PBEsol run on Ti6ZnAs2 in P-62m, No. 189, (10-10) face, 11.9 Å thin film finished: γ_surf = 2.13 J m⁻²
HISS run on Sc3Cu7Zn2 in C2/m, No. 12, neutral scandium vacancy (V_{Sc}) (16-fold site), 36-site supercell finished: DOS within ~0.4 eV of EF = 0.470 states/eV per atom
PBEsol run on Mg5NiZn4 in P4/mmm, (110) surface, 4.5 Å film (remark: doubtful: the cells may differ in a second way, such as a distortion that only some of them made, so their differences needn't come from the stated change) finished: γ_surf = 0.87 J m⁻²
HISS run on lisiguangite (CuPtBiS3), (001) face, 18.7 Å thin film finished: IP = 5.91 eV